Simulation summary

formula & symmetry & functional & magnetic moment [Bohr magnetons per atom] \\
\hline
YFe$_6$As$_4$ & P$\bar{6}$m2 & r2SCAN meta-GGA & 0.00 \\